Computed values

With HSE12, we obtain for Al2Ca3Si2 [Immm] a calculated band gap of 0.00 eV. Calculations on the (10-10) surface of Zn3Cu2Au3 [P-62m] (film thickness 12.1 Å) with r²SCAN+SOC yield a calculated band gap of 0.00 eV. With rMS-RPBEl, we obtain for SnZn2Ag4SiO8 [P1] a calculated band gap of 0.28 eV. With HSE, we obtain for the (110) surface of Na5Cl4Br [C2/m] (film thickness 15.1 Å) a calculated band gap of 5.57 eV. With rVV10, we obtain for Co2MnSe6 [C2/m] a calculated band gap of 0.00 eV. Calculations on the (100) surface of Zn2Au2Sr [P4/nmm] (film thickness 6.8 Å) with LDA yield a calculated band gap of 0.00 eV. With HSE12, we obtain for Ni2Sr2S5O [Amm2] a calculated band gap of 0.00 eV. With r²SCAN, we obtain for Cd2ZnCo6Si3 [Cmmm] a calculated band gap of 0.00 eV. With rVV10, we obtain for a two-dimensional (2D) nanosheet of Y2GeCl2 [R-3m] (3L) (remark: doubtful: the gap is so narrow that the bands may be crossed or inverted) a calculated band gap of 0.09 eV. Calculations on Zn2YbAs2 [P-3m1] with HISS (remark: doubtful) yield a calculated band gap of 0.93 eV. Calculations on the (100) surface of AuCs2H5 [I4mm] (film thickness 12.4 Å) with TASK yield a calculated band gap of 2.70 eV. With r²SCAN+D3(BJ), we obtain for a sheet of InGeTe3 [P-31m] (2 layers) a calculated band gap of 1.07 eV. With HSE, we obtain for Nb3TiC2As2 [P3m1] a calculated band gap of 0.00 eV. With HSE, we obtain for Tl2SeSO4F2 [Pm] a calculated band gap of 4.43 eV. Calculations on the (10-10) surface of AgSc6Te2 [P-62m] (film thickness 20.2 Å) with HSE yield a calculated band gap of 0.00 eV. Calculations on the (101) surface of RhNb [P4/mmm] (film thickness 6.8 Å) with HSE yield a calculated band gap of 0.00 eV. Experimentally, bulk RhNb (L1_0, P4/mmm) has a band gap of 0 eV (a metal, no gap). With HSE, we obtain for the (11-20) surface of Al3GaAsSb3 [P3m1] (film thickness 4.3 Å) a calculated band gap of 2.21 eV. Calculations on RuRh4 [C2/m] with optB88-vdW yield a calculated band gap of 0.00 eV. With HISS, we obtain for the (101) surface of Ga6Sr [P4/nbm] (film thickness 9.5 Å) a calculated band gap of 0.00 eV. With SOGGA, we obtain for a (010) film of MoCr (about 11 Å thick ({110} on the underlying cubic axes)) a calculated band gap of 0.00 eV. Calculations on the (110) surface of HgSb2 [I4_1/amd] (film thickness 4.1 Å) with HSE12s yield a calculated band gap of 0.97 eV. With r²SCAN, we obtain for the (001) surface of ReTe2 (rhenium ditelluride) [Pa-3] (film thickness 13.1 Å) a calculated band gap of 0.00 eV. Calculations on the (110) surface of Ti3Ba2Se8 [C2/m] (film thickness 13.2 Å) with HSE yield a calculated band gap of 1.65 eV. Calculations on a (10-10) slab of Fe2Ge (thickness ≈ 11 Å, Pt substituted for the outermost Fe) with HSE yield a calculated band gap of 0.00 eV. Calculations on the (010) surface of ZnCdSeTe [Cc] (film thickness 4.3 Å) with GW (G₀W₀@r²SCAN) yield a calculated band gap of 4.23 eV. With r²SCAN+rVV10+SOC, we obtain for TaSnTiS6 [Cm] a calculated band gap of 0.00 eV. With r²SCAN, we obtain for a (10-10) slab of Na3Sr3Sb2Bi (film thickness ~14 Å, plane indexed on the ordered lattice, Ca replacing the outermost Sr atoms) a calculated band gap of 0.96 eV. With GGA-PBEsol, we obtain for PbCd3SSeTe2 [Fmmm] a calculated band gap of 0.00 eV. With HSE, we obtain for TaRhO4 [P2/c] a calculated band gap of 2.31 eV. With LDA, we obtain for a two-dimensional (2D) nanosheet of PbIn2F4 [I4/mmm] (4L) a calculated band gap of 0.81 eV. Calculations on the (001) surface of LuAlO3 (LuAP) [Pnma] (film thickness 10.2 Å) with HSE yield a calculated band gap of 4.95 eV. Calculations on NiOsY2Si2Ge2 [Pm] with r²SCAN yield a calculated band gap of 0.00 eV.